- InGaZnO4 (amorphous), O atom (neighbours Ga at 1.85 Å (which has 4 O), In at 2.21 Å (5 O), In at 2.28 Å (5 O), Zn at 2.40 Å (5 O); 3.46 Å from the defect) at an O vacancy holding two H (charge +1; as one H on metal and a hydroxyl; the missing O was bonded to 1 In and 2 Ga; nearest metals Ga at 2.0 Å, Ga at 2.2 Å, In at 2.3 Å, Zn at 2.9 Å and Zn at 3.0 Å): r²SCAN (remark: not checked against measurements; a learned potential made the glass; it may ionize in a larger cell; this form is never the stable one in HSE06) isotropic ¹⁷O hyperfine coupling -75.7 MHz, principal ¹⁷O hyperfine value (smallest in size) -70.3 MHz, principal ¹⁷O hyperfine value (middle in size) -70.6 MHz, principal ¹⁷O hyperfine value (largest in size) -86.2 MHz